r2SCAN+rVV10 gives a surface Al atom (bonded to F and 4 O, and to F of the adsorbate; 1.6 Å below the adsorbate-free surface's top heavy atom) beside intact adsorbed ClF3 on amorphous Al2O3 with 7.2 F per nm² (coverage 0.90 per nm²) (remark: one small patch, and a learned potential made the glass; the surface is metastable, as it has a lower form; partly dissociated, with a bond stretched by over 18%; a bond of the surface opens) an aluminum–fluorine bond length of 1.81 angstrom, a smallest bond length d(Al–O) of 1.85 angstrom, a d_max(Al–O) of 2.26 angstrom and a distance from surface Al to the bonded F atom of the adsorbate of 1.78 angstrom.